First-principles data

MgCuIr2 (Cmm2) by PET-OMAD-S (machine-learned potential) => volume 14.2 Å³ per atom
W3Ti2 (R-3m), biaxially strained by +1% in the (0001) plane by DFT-PBEsol => volume 15.8 Å³ per atom
MgLuNO (P4/mmm), biaxially strained by +2% in the (110) plane by DFT-PBEsol (remark: without LO-TO splitting) => top optical phonon 484 cm⁻¹
TiPt2Cu (I4/mmm) by DFT-r2SCAN => density of states within about 0.2 eV of the Fermi level 0.420 states/eV per atom, mean Fermi velocity 5.100 10⁵ m/s
KCsPH (P3m1) by DFT-r2SCAN => calculated smallest direct gap 1.595 eV
ZnLiPSe4 (I-4) by DFT (LDA) => hole mass (harmonic mean over directions) 0.634 m_e
MgSrBaAs2 (Cm) by RS-DDH => calculated band gap 1.69 eV
PbRaSeO6 (P312) by DFT-PBEsol (remark: without LO-TO splitting) => top optical phonon 640 cm⁻¹
SnTi4MgC2 (P-6m2) by r2SCAN+rVV10 => density of states within about 0.2 eV of the Fermi level 0.421 states/eV per atom
InAsS4 (I-4) by PET-MAD-S 1.6+D3(BJ) (machine-learned potential) => volume 25.5 Å³ per atom
Mn2Fe4AlSn5 (Immm) by PBEsol+DMFT => largest lasting moment of a d shell in the paramagnet 2.858 μB, largest instantaneous moment of a d shell 3.161 μB
SnPtLa (P-6m2) by PET-MAD-S 1.6 (machine-learned potential) => lowest optical phonon at the zone centre (negative if imaginary) 50.56 cm⁻¹
Mg2KInS4 (I-42m) by DFT-PBEsol => elastic constant C33 24.33 GPa, elastic constant C44 16.56 GPa, Poisson's ratio (Hill average) 0.344, longitudinal speed of sound in a polycrystal 4.217 km/s, transverse speed of sound in a polycrystal 2.059 km/s, elastic Debye temperature 236.8 K
GaCuPdIr (F-43m), biaxially strained by +2% in the (001) plane by WC => density of states within about 0.2 eV of the Fermi level 0.353 states/eV per atom, mean Fermi velocity 5.699 10⁵ m/s
Cd8SSe7 (P3m1) by DFT-r2SCAN => lattice constant a 4.318 Å, lattice constant c 28.16 Å, density 5.421 g/cm³, mean distance to the nearest neighbour 2.633 Å
Li6NO5I (F-43m) by r2SCAN+D3(BJ)-ATM => energy of formation -1.53 eV per atom